r²SCAN+rVV10 gives kesterite Cu2CdSnS4 a formation enthalpy of -0.5 eV/atom.
r2SCAN predicts that NaGeB3O7 (Pna21) has a formation enthalpy of -2.3 eV/atom.
r2SCAN gives YTe2 (C2/m) a formation enthalpy of -1.4 eV/atom.
r²SCAN+U gives ZnWO4 (Cmcm) a formation enthalpy of -2.0 eV/atom. Experimentally, ZnWO4 (P2/c) has a formation enthalpy of -293 kcal/mol (298 K).
r²SCANh gives In2Ga13RhO24 (P1) a formation enthalpy of -2.0 eV/atom.
r2SCAN predicts that BeB2O4 (Cc) has a formation enthalpy of -2.7 eV/atom.
r2SCAN gives NaCa5Nb6O19 (Cmc21) a formation enthalpy of -3.0 eV/atom.
r2SCAN gives HoScRe3Os (R3m) a formation enthalpy of -0.3 eV/atom.
r²SCAN+rVV10 gives Ca3HgMo4O16 (P-4) a formation enthalpy of -2.5 eV/atom.
r²SCAN+rVV10 predicts that TcIn14Al16SnSb32 (P-42m) has a formation enthalpy of -0.2 eV/atom.
r2SCAN predicts that MgCoAlO4 (P4122) has a formation enthalpy of -2.5 eV/atom.
r2SCAN predicts that ordered Ba0.5Sr0.5ScRh2 (P4/mmm) has a formation enthalpy of -0.5 eV/atom.
r²SCANh gives Mg12TcAs5N18 (Cm) a formation enthalpy of -0.7 eV/atom.
r2SCAN predicts that Mo2Ir2B (P63/mmc) has a formation enthalpy of -0.1 eV/atom.
r2SCAN predicts that Ba6NiGe14Si9O54 (P3) has a formation enthalpy of -2.4 eV/atom.
HSE06+D3 gives ordered MgTe0.2Se0.6S0.2 (R3m) a formation enthalpy of -1.4 eV/atom.